Mo5Ir4Ni in P4/mmm, No. 123; PBEsol; mean atomic volume: 14.2 Å³/atom
Hf5NbRu6 in Immm, No. 71; r2SCAN; mean atomic volume: 16.6 Å³/atom